Calculated properties

[DFT-PBE] ScTaB4 (space group Pmmm): formation energy from the elements = -0.9 eV/atom
[DFT (r2SCAN)] MnCo3Ge2 (space group Immm): net magnetic moment μ = 1.0 μB/atom
[r2SCAN+rVV10] MnSbClF4 (space group P-1): formation energy from the elements = -2.4 eV/atom
[DFT-PBE] Cs2PtBi2 (space group Cmmm): net magnetic moment μ = 0.0 μB/atom
[DFT (r2SCAN)] Cs3ThO3I (space group P63/m): V/N = 37 Å³/atom
[DFT (r2SCAN)] Y2Cd6O9 (space group P-31m): calculated density = 6.99 g/cc, energy above the convex hull of competing phases = 73 meV atom⁻¹, cohesive energy per atom = 4.32 eV/atom
[hybrid DFT (HSE06)] Ca3SbP (space group Pm-3m): HSE06 bulk modulus = 41 GPa, shear modulus (HSE06) = 30 GPa, HSE06 Young's modulus = 73 GPa
[r2SCAN+rVV10] Pt5S2Br6 (space group Immm): formation energy from the elements = -0.3 eV/atom
[DFT (r2SCAN)] Ce3Pt2Sn3 (space group Cmcm): V/N = 25 Å³/atom
[DFT (r2SCAN)] silver(II) sulphate (AgSO4) (space group C2/c): V/N = 14 Å³/atom
[hybrid DFT (HSE06)] Cs3Ni(CN)3 (space group P-62m): calculated minimum direct energy gap = 2.47 eV
[DFT-PBE] strontium hydride bromide (SrHBr) (space group P4/nmm): net magnetic moment μ = 0.0 μB/atom